DFT results

We ran transition-state theory on HSE06-D3(BJ)//r2SCAN+rVV10 on the reaction O-[C2H6ClSi]* + HfCl4 → O-HfCl3* + [C2H6ClSi]Cl at a full inhibitor layer of dichlorodimethylsilane (bound by SiMe2Cl2 + H* → SiC2H6Cl* + HCl; 3.3 per nm²), less one molecule per cell, on amorphous HfO2 with 6.7 OH per nm² (1.19 nm² cell, gas at 10 Pa) (remark: not checked against measurements; an unconfirmed saddle; one patch of a glass that a learned potential made; with estimated vibrations) and found that its log10 k_fwd (k_fwd in s⁻¹, adsorbed reactant) at 250 °C is -5.5.

When the reaction [C5H13O2Si]* + Ru(PhEt)(Et-chd) → [C5H13O2Si]Ru(PhEt)* + Et-chd (Ru(PhEt)(Et-chd) = (1-ethyl-1,4-cyclohexadiene)(ethylbenzene)ruthenium) at a full inhibitor layer of trimethoxy(propyl)silane (bound by Si(nPr)(OMe)3 + H* → SiC5H13O2* + CH4O; 2.8 per nm²) on amorphous SiO2 surface with an OH density of 4.1 nm⁻² (1.45 nm² cell, gas at 10 Pa) is calculated with transition-state theory on r2SCAN+rVV10 (remark: not checked against measurements; from a constrained structure, not a true saddle; one patch of a glass that a learned potential made; the constraint may raise the top; the slab has a lower form; the true top may be higher; with estimated vibrations), the log10 k_fwd (k_fwd in s⁻¹, adsorbed reactant) at 250 °C is -17.0.